{"compound": "In₃GaAlP₅ (010)", "space_group": "No. 44", "system": "4.0-Å-thick slab", "method": "DFT (r2SCAN)", "theoretical band gap Eg [eV]": 1.95}
{"compound": "wurtzite cuprous hydride", "method": "HSE03", "theoretical band gap Eg [eV]": 1.39}
{"compound": "AlB2P3", "space_group": "P3m1", "system": "(11-20) surface, 8.5 Å film", "method": "HSEsol", "theoretical band gap Eg [eV]": 1.15}
{"compound": "MgCd3O4", "space_group": "Amm2", "method": "PBE0@PBE", "theoretical band gap Eg [eV]": 2.35}
{"compound": "4H diamond (carbon)", "system": "(0001) surface plane, H-terminated 8.3 Å slab", "method": "HSEsol", "theoretical band gap Eg [eV]": 3.42, "experiment": "bulk C (diamond, Fd-3m): band gap = 5.5 eV (298 K)"}
{"compound": "antifluorite dipotassium hexachloroplatinate (110)", "space_group": "No. 225", "system": "10.3-Å-thick slab", "method": "PBE0@PBE", "theoretical band gap Eg [eV]": 3.98}
{"compound": "InAlSeTe", "space_group": "No. 156", "system": "2D sheet, 1 ML", "method": "optB88-vdW", "theoretical band gap Eg [eV]": 1.98}
{"compound": "GaAl3As4", "space_group": "Cc", "method": "DFT-PBE", "theoretical band gap Eg [eV]": 1.40, "experiment": "Ga0.25Al0.75As (alloy, F-43m): band gap = 2.0 eV (300 K, indirect, Schottky barrier photoresponse)"}
{"compound": "HfPdSi (010)", "space_group": "No. 62", "system": "5.8-Å-thick slab", "method": "hybrid DFT (HSE06)", "theoretical band gap Eg [eV]": 0.00}
{"compound": "Ge₅C (112̄0)", "space_group": "No. 156", "system": "5.7-Å-thick slab", "method": "DFT (r2SCAN)", "theoretical band gap Eg [eV]": 0.00}
{"compound": "Li2Mo6P3Cl3", "space_group": "Pm", "method": "DFT (LDA)", "remark": "doubtful: the gap is so narrow that the bands may be crossed or inverted", "theoretical band gap Eg [eV]": 0.08}
{"compound": "Sn₂PtS₃Se₃", "space_group": "No. 8", "system": "2D sheet, 2L", "method": "r²SCAN+rVV10", "theoretical band gap Eg [eV]": 1.19}
{"compound": "Ga₂O₃ (gallium sesquioxide)", "system": "film, in (100) orientation,, approximately 12 Å thick", "method": "GLLB-SC", "theoretical band gap Eg [eV]": 4.62}
{"compound": "Cr12CdHgGe2", "space_group": "Fm-3", "method": "hybrid DFT (HSE06)", "theoretical band gap Eg [eV]": 0.00}
{"compound": "BaAu₂O₄", "space_group": "No. 88", "method": "DFT-PBE", "theoretical band gap Eg [eV]": 1.43}
{"compound": "W3Se4S2", "system": "sheet", "method": "DFT-PBEsol", "theoretical band gap Eg [eV]": 1.71}